Computed values

Task: estimate the r²SCAN result for Ba substituting for Sr in SrCa2Zn2 (C2/m) (1 in 5).
Answer: lattice parameter a 4.438 Å, lattice parameter b 16.63 Å, length of lattice vector c 4.354 Å, mean dopant-site bond length (CN = 2) 3.505 Å and relative change in volume per atom 0.958 %

Q: What does PBEsol give for a (100)-oriented slab of YFe₄Ge₂ (approximately 7 Å thick, with Pb on the outermost Ge sites)?
A: The net magnetization is 0.75 μB/atom.

Q: What does optPBE-vdW give for Ru substituting for Pd in L12 PdCu3 (Pm-3m) (1 in 8)?
A: The substitution energy is 1.73 eV.

Q: What does HSE06 give for a (110) film of Ta2NbRu2Cu (about 8 Å thick)?
A: The work function Φ is 4.49 eV.

Task: estimate the r²SCAN result for Ba substituting for K in K2ThF6 (P-62m) (1 in 12).
Answer: net magnetic moment of the simulation cell (spin only) 1 μB and max. atomic spin moment ms 0.102 μB

Q: What does PBEsol give for Cu incorporated on the Pd sublattice in VPd₂Ag (P4/mmm) (site fraction 1/16)?
A: The density of electronic states g(E) within roughly 0.4 eV on either side of the Fermi level is 0.834 states/eV per atom.

Q: What does PBEsol give for a (110)-oriented slab of Sc₂HfGa (~9 Å thick, indexed on the ordered crystal's axes, outermost Ga replaced by In)?
A: The density of electronic states g(E) within roughly 0.2 eV on either side of the Fermi level is 1.357 states/eV per atom.

Task: estimate the r²SCAN+SOC result for a neutral Zn vacancy (4-fold site) in Sr2PtZn3Ga4 (P-4m2) (30-atom cell, from the pure elements) (remark: doubtful: it includes the strain energy of another functional's geometry).
Answer: E_form 0.66 eV